DFT results

tetragonal V2AuAl (I4/mmm, tetragonal) by GW (G0W0@PBEsol) => DOS near EF (about ±0.2 eV) 0.614 states/eV per atom
rhombohedral Ag6Cu (R-3, rhombohedral) by LDA => DOS near EF (about ±0.2 eV) 0.270 states/eV per atom
A7 phosphorus, -0.5% uniaxial strain along [1-100] by HSE06+D3(BJ) => DOS near EF (about ±0.2 eV) 0.116 states/eV per atom
tetragonal Pb2HfNbO6 (I4mm, tetragonal) by OFR2 => DOS near EF (about ±0.2 eV) 0.438 states/eV per atom